r2SCAN meta-GGA gives orthorhombic MoCoSi (Pnma, orthorhombic) a V/N of 12 Å³ per atom.
r2SCAN meta-GGA predicts that orthorhombic Ba2O(SO4) (Ibam, orthorhombic) has a V/N of 20 Å³ per atom.